Calculated properties

* PtSr2Si3 in Fmmm: DFT-r2SCAN Fermi-level DOS including spin-orbit effects 0.35 per eV per atom